Simulation summary

Q: What does mBJ give for ScAl3O6 [Pm] (on the lattice of GaAl3O6) (remark: doubtful)?
A: The hole mass (harmonic mean over directions) is 2.788 m_e.

Q: What does LAK give for a sheet of BiSb5Se9 (+0.8% uniaxial strain in its plane, at right angles to a shortest lattice vector)?
A: The electron affinity is 4.6 eV.